DFT results

Formula; Space group; Case; Theory; net spin magnetic moment per cell [μB]; Largest local spin magnetic moment μ_spin [μB]
K2TeBr4I2; C2/m; neutral I-on-Te antisite, 36-atom cell; PBEsol; 1; 0.290
stannite Cu₂ZnGeS₄; -; substitutional Mo on the Zn site, 1-in-5 replacement; PBEsol+U; 1.986; 1.057